Calculated properties

formula; space group; functional; result; observed
KCoO2; P4/nmm; HSE06; ΔH_f -1.5 eV/atom; -
wurtzite MnO; -; r2SCAN+U; "density 4.43 g/cc; energy above the convex hull of competing phases -57 meV per atom"; MnO (Fm-3m): density = 5.37 g/cm³ (296 K)
VNiC; P-3; r2SCAN; "density 6.82 g/cc; energy above the convex hull of competing phases 115 meV per atom; atomisation energy per atom 5.94 eV/atom; N(E_F) 0.72 per eV per atom"; -
cubic ZrOS; -; r2SCAN; "modulus of rigidity 58 GPa; Young's modulus of elasticity 154 GPa"; -
LaIBr2; P21/m; r2SCAN+rVV10; net spin moment 0.0 μ_B/atom; -
ScSiBi4; P-3; r2SCAN+rVV10; volume 30 Å³ per atom; -
BaW2O7; P21/c; r2SCAN; ΔH_f -2.6 eV/atom; -
Mg2O(SO4); I41/amd; r2SCAN+U+rVV10; volume 11 Å³ per atom; -